First-principles data

| Formula | Space group | Theory | Lowest optical phonon at the zone centre (negative if imaginary) [cm⁻¹] |
|---|---|---|---|
| Co1 Si2 Ti3 | Pnnm, No. 58 | GGA-PBEsol | 86.74 |